Crystal, Symmetry, Case, Method, Remark, Result, experiment
B2 cobalt monosilicide, -, "+1% [001] uniaxial strain, lateral dimensions fixed", r2SCAN, -, "density of states within about 0.2 eV of the Fermi level 0.437 states/eV per atom; mean Fermi velocity 2.905 10⁵ m/s; spin polarisation near the Fermi level -60.05 %; largest spin moment on one atom 0.979 μB; energy relative to the unstrained cell 1.016 meV/atom; uniaxial stress, positive in tension 3.321 GPa", -
hexagonal Ti₂GaN, P6₃/mmc, -, HSE06, -, density of states within about 0.2 eV of the Fermi level 0.322 states/eV per atom, -
tetragonal ZrTiSi, I4/mmm, -, r²SCAN+SOC, -, density of states within about 0.2 eV of the Fermi level 0.905 states/eV per atom, -
ZnTi5, P-6m2, -, LDA, -, density of states within about 0.2 eV of the Fermi level 1.041 states/eV per atom, -
Heusler ZrCu₂In, -, at a pressure of 6 GPa, PBEsol, -, density of states within about 0.2 eV of the Fermi level 0.316 states/eV per atom; mean Fermi velocity 7.082 10⁵ m/s; shear modulus (Hill average) 64.32 GPa; Young's modulus (Hill average) 170.2 GPa; elastic constant C11 211.0 GPa; elastic constant C12 134.7 GPa, -
rock-salt InSe, Fm-3m, +2.25% biaxial strain in the (001) plane, HSE06, -, "density of states within about 0.2 eV of the Fermi level 0.390 states/eV per atom; mean Fermi velocity 9.528 10⁵ m/s; energy relative to the unstrained cell 3.051 meV/atom; mean in-plane stress, positive in tension 0.875 GPa", -
trigonal Au₂AgGa₂, P3̄m1, -, r2SCAN, -, density of states within about 0.2 eV of the Fermi level 0.268 states/eV per atom, -
trigonal TiV₂SiC₄, P3m1, -, r2SCAN, -, density of states within about 0.2 eV of the Fermi level 0.337 states/eV per atom, -
hexagonal TiIrGe, P6̄m2, -0.75% [0001] uniaxial strain, r2SCAN, -, "density of states within about 0.2 eV of the Fermi level 0.631 states/eV per atom; mean Fermi velocity 4.476 10⁵ m/s; energy relative to the unstrained cell 0.788 meV/atom; uniaxial stress, positive in tension -2.548 GPa", -
tetragonal SrRuO₃ (monostrontium ruthenate), I4/mcm, biaxially strained by +1% in the (110) plane, HSE06, -, "density of states within about 0.2 eV of the Fermi level 0.133 states/eV per atom; spin polarisation near the Fermi level -99.98 %; largest spin moment on one atom 1.264 μB; energy relative to the unstrained cell 0.405 meV/atom; mean in-plane stress, positive in tension 3.739 GPa", "unstrained SrRuO3 (perovskite, Pnma): ordered moment 1.4 μB (for Ru, neutron diffraction)"
TiPdZn2, F-43m, -, SCAN+rVV10, -, density of states within about 0.2 eV of the Fermi level 0.437 states/eV per atom; mean Fermi velocity 3.374 10⁵ m/s, -
hexagonal GeSe₂ (germanium(IV) selenide), P6₃mc, biaxially strained by -3% in the (0001) plane, r²SCAN+rVV10, -, "density of states within about 0.2 eV of the Fermi level 0.207 states/eV per atom; energy relative to the unstrained cell 23.27 meV/atom; mean in-plane stress, positive in tension -5.715 GPa", -
rhombohedral HgSbAs, R3m, -, TASK, -, density of states within about 0.2 eV of the Fermi level 0.203 states/eV per atom; mean Fermi velocity 7.896 10⁵ m/s, -
tetragonal BaSr₂SnC, P4/mmm, -, r²SCAN-L, -, density of states within about 0.2 eV of the Fermi level 1.145 states/eV per atom, -
tetragonal W₅GeSi₄, P4/mmm, -, TM, doubtful, density of states within about 0.2 eV of the Fermi level 0.910 states/eV per atom, -
tetragonal LaIr₂B₂N, I4/mmm, +0.8% [001] uniaxial strain, r2SCAN, -, "density of states within about 0.2 eV of the Fermi level 0.174 states/eV per atom; energy relative to the unstrained cell 0.524 meV/atom; uniaxial stress, positive in tension 1.926 GPa", -